Calculated properties

crystal, symmetry, system, theory, result
ordered In0.5Ga0.5N, Pmc2_1, "(010) surface, 11.7 Å thin film", PBE+D3, ionization potential 5.11 eV
calcite-type GaBO3, R-3c, "Si dopant on a B site, substituted fraction x = 1/8", mBJ, calculated widest gap near the Fermi level 5.304 eV; calculated gap between filled and empty levels 0.000 eV